| crystal | symmetry | system | theory | remark | result |
|---|---|---|---|---|---|
| the gas-phase reaction Si(OMe)4 → Si(OMe)3 + OMe | - | - | a collision-limit estimate on ωB97M(2)//PBE0-D3(BJ) | not checked against measurements | log₁₀ of the upper-bound high-pressure-limit rate coefficient in s⁻¹ at 200 °C -37.7; log₁₀ of the upper-bound high-pressure-limit rate coefficient in s⁻¹ at 300 °C -27.7; log₁₀ of the upper-bound high-pressure-limit rate coefficient in s⁻¹ at 400 °C -20.6 |
| α-quartz SiO2 | - | nearest-neighbor Al_Si–H_i pair, charge +1, spin 1/2, about C1 symmetry, nucleus: Si with 4 O at 1.59 to 1.67 Å, 1.67 Å from the atom with the most spin | DFT-HSE06 | HSE06, which gave the structure, may spread the hole too far; the isotropic part lacks core polarization | Fermi-contact hyperfine coupling a for silicon-29 24.4 MHz; anisotropic ²⁹Si hyperfine constant b (A∥ = a + 2b) -0.52 MHz |
| Si30C10O55H30 supercell representing OSG (SiCOH) with 1 terminal methyl per 3 Si | - | one CO molecule, lowest-energy interstitial site of one cell, centre 2.81 Å from the nearest pristine host atom, shortest contact with the host C···H 2.87 Å | rev-vdW-DF2 on r2SCAN+rVV10 geometries | not checked against measurements; the glass is a bond-switching model | E_sol (vs. free gas, < 0 if bound) -0.24 eV |
| HfO2 | Pca21 | interstitial Ti, in the lowest form on its migration path | DFT-r2SCAN | depends on the cell's size; not checked against measurements | relaxation volume ΔV_rel of the +2 charge state, Fermi energy at the valence band edge 17.8 Å^3; relaxation volume (charge state +2, electron reservoir at the CBM) 21.3 Å^3 |
| Mo (110), bare | - | bis(ethylcyclopentadienyl)ruthenium adsorbed on a full inhibitor layer of acetylacetone (enol) (bound by Hacac → C5H7O2* + ½ H2; 3.3 per nm²), 1.54 nm² supercell, gas pressure 10 Pa | transition-state theory on optB88-vdW//r2SCAN+rVV10 | not checked against measurements; with estimated vibrations | common logarithm of the fraction of sites occupied by the intact molecule at equilibrium at 250 °C, disregarding reactions -7.4 |
| second intermediate in the aqueous cleavage of the Si-O bond of Si(OSiH3)2(OCH3)-OSiH3 (a cluster model of SiO2) by water | - | 3 further explicit waters, in pure water, associative path; at this point: adduct | ωB97M-V/SMD//B3LYP-D4 | - | Wiberg bond index of the Si–O bond to the leaving group 0.56; partial charge on the central Si from IAO population analysis 1.84 e; IAO charge on the leaving O -1.03 e |
| Mo(NH3)F* → MoF* + NH3* on the Mo/N-terminated β-Mo2N(001) surface | - | - | harmonic transition-state theory on RPBE//rev-vdW-DF2 | - | log₁₀ of the forward rate constant kf (s⁻¹) at 200 °C 10.5; log₁₀ of the forward rate constant kf (s⁻¹) at 300 °C 10.8; log₁₀ of the forward rate constant kf (s⁻¹) at 400 °C 11.1 |
| clean (100) surface of TiN | - | bis(ethylcyclopentadienyl)ruthenium adsorbed on a full inhibitor layer of acetic acid (bound by AcOH → C2H3O2* + ½ H2; 5.6 per nm²), less one molecule per cell,, 1.78 nm² supercell | transition-state theory on optB88-vdW//r2SCAN+rVV10 | not checked against measurements; its electronic state is in doubt; with estimated vibrations | activation energy of non-dissociative desorption at 250 °C (Arrhenius) 1.36 eV; log10[k_des,mol (s⁻¹)] at 150 °C 2.0; log10[k_des,mol (s⁻¹)] at 250 °C 5.1; log10[k_des,mol (s⁻¹)] at 350 °C 7.2 |
| RhH(PF3)* -> Rh(PF3)* + H* on RhSi(011) with the MnP structure, Si-terminated, in the b < a < c setting | - | - | rev-vdW-DF2 | this method missed its lab check | activation barrier relative to the adsorbed reactant 0.73 eV |
| protonolysis reaction Al(CH3)3(g) + HCl(g) → Al(CH3)2Cl(g) + CH4(g) | - | - | ωB97M-V//ωB97X-D3(BJ) | this method missed its lab check on activation energies | enthalpy of the singlet transition state relative to the separated reactants at 298 K -3.2 kJ/mol |
| NiAs-type RhTe | - | - | RPBE + Boltzmann transport | the same calculation in r2SCAN missed its lab check | phonon-limited electrical resistivity along a at 373 K 34.2 μΩ-cm; ρph along the c axis at 373 K 30.1 μΩ-cm; directionally averaged electron-phonon resistivity at 373 K 32.7 μΩ-cm |
| the gas-phase dissociative electron attachment e⁻ + CoO(OH)2 → CoO(OH)⁻ + OH | - | - | B2GP-PLYP-D3(BJ)//ωB97X-D3(BJ) | not checked against measurements | thermochemical threshold at 0 K -0.82 eV |
| rutile GeO2 | P42/mnm | vacancy of Ge, charge -3, spin 1/2, about C1 symmetry, nucleus: O with 3 Ge at 1.87 to 1.91 Å, 2.67 Å from the atom with the most spin | PBEsol on HSE06 geometries | - | ¹⁷O hyperfine coupling (Axx + Ayy + Azz)/3 0.12 MHz; ¹⁷O dipolar hyperfine coupling T (A∥ = a_iso + 2T) -4.38 MHz; quadrupolar coupling constant χ of oxygen-17 7.13 MHz; integrated spin magnetization in the atom's Voronoi volume 0.024 electrons |
| fluorinated (110) face of rutile-phase SnO2 carrying 4.7 terminal and 4.7 bridging fluorine atoms per square nanometer, after exchange of 0.8 oxygen atoms per square nanometer for 2 F apiece | - | removal of one surface atom as SnF4(g), 1.29 nm² surface cell | HSE06//r2SCAN+rVV10 | not checked against measurements; a rebuilt layer, which a real surface needn't reach; an upper bound; sensitive to the slab's thickness | ΔE_rem (minimum over sites found, any ligands supplied by the surface) 5.36 eV |
| MeCHO adsorbed on Ru(0001), with a full layer of H in fcc hollows | - | coverage 0.99 per nm², intact | r2SCAN+rVV10 | at best metastable, as a reacted form is lower in r2SCAN+rVV10 | d_min(O_ads···Ru_surf), nonbonded 3.46 Å; maximum adsorption-induced C–O bond length change 0.003 Å; largest change in C–C bond distance upon adsorption -0.002 Å; maximum adsorption-induced C–H bond length change 0.002 Å |
| a-In–Ga–Zn–O with cation ratio In:Ga:Zn = 4:2:3 | - | O atom (bonded to 2 In and 2 Zn at 1.91 to 2.28 Å), non-defective cell, melt-quench realization 5 | LAK on r2SCAN geometries | such values missed their lab check; a learned potential made the glass | ¹⁷O quadrupole coupling constant (C_Q) 2.08 MHz |